| Formula | Symmetry | System | Functional | Remark | Defect formation energy [eV] |
|---|---|---|---|---|---|
| BiGaO3 | #26 | neutral vacancy on the O sublattice (site 3 of 3), supercell size: 30 atoms, reference: pure elements | HSE06 | - | 3.89 |
| Al2MnPdPt2Ti2 | #115 | neutral vacancy on the Pt sublattice (next to 4 Al, 4 Mn and 4 Ti), supercell size: 32 atoms, reference: pure elements | HSE06 | doubtful: it includes the strain energy of another functional's geometry | 3.42 |
| CoMnO3 | R-3 | neutral Li interstitial, 40-atom cell, from the pure elements | r2SCAN | doubtful | -1.38 |
| GeN4SiZn2 | #6 | neutral vacancy on the Zn sublattice (3-fold site), supercell size: 32 atoms, reference: pure elements | PBEsol | - | 4.18 |
| YPdAl | Pnma | neutral Al interstitial, 24-atom cell, from the pure elements | optB88-vdW | doubtful: it includes the strain energy of another functional's geometry | 2.04 |
| AlC2V3 | #194 | neutral interstitial H, supercell size: 48 atoms, reference: pure elements | PBEsol | - | 0.29 |
| Al4CoCuNi2 | #166 | neutral Al-on-Ni antisite defect, supercell size: 32 atoms, reference: pure elements | LDA | doubtful: it includes the strain energy of another functional's geometry | 1.90 |
| Ti5Si | R32 | neutral N interstitial, 24-atom cell, Ti-rich | r2SCAN | - | -2.41 |